{"formula": "KHBr2", "sg": "P6_3/mmc", "xc": "hybrid DFT (HSE06)", "atomic volume [Å^3/atom]": 37}
{"formula": "TiAgCuAl", "sg": "F-43m", "xc": "DFT (r2SCAN)", "atomic volume [Å^3/atom]": 15}
{"formula": "Cu4ZnCdPb2Te8", "sg": "Amm2", "xc": "DFT-PBEsol", "atomic volume [Å^3/atom]": 30}
{"formula": "δ-Pd2Al3", "xc": "r2SCAN+D3(BJ)", "atomic volume [Å^3/atom]": 16}
{"formula": "Fe3B (triiron boride)", "sg": "Pnma", "xc": "DFT (r2SCAN)", "remark": "doubtful", "atomic volume [Å^3/atom]": 10}
{"formula": "LaAuS2", "sg": "Pmma", "xc": "DFT-PBEsol", "atomic volume [Å^3/atom]": 24}
{"formula": "ordered YAgZr0.5Ti0.5S4", "sg": "C2/m", "xc": "DFT (r2SCAN)", "atomic volume [Å^3/atom]": 23}
{"formula": "ordered Al0.75In0.25Se", "sg": "Cm", "xc": "HSE06+D3", "atomic volume [Å^3/atom]": 26}
{"formula": "Au2MgSiS3Se", "sg": "Cm", "xc": "PET-MAD-S 1.6 (machine-learned potential)", "atomic volume [Å^3/atom]": 22}
{"formula": "La2YBiTe2", "sg": "C2", "xc": "hybrid DFT (HSE06)", "atomic volume [Å^3/atom]": 33}
{"formula": "Ti2Te2P", "sg": "R-3m", "xc": "r2SCAN+D3(BJ)", "atomic volume [Å^3/atom]": 22}
{"formula": "MnFeSnF6", "sg": "C2", "xc": "MACE-MPA-0 (machine-learned potential)", "atomic volume [Å^3/atom]": 16}